DFT results

compound; space group; system; method; surface formation energy [J/m2]
Na₂₂Sb₇S₃₁(010) surface; #3; -; r2SCAN; 0.24
Ta2W2O11; C2/m; (100) surface; r2SCAN+rVV10; 1.02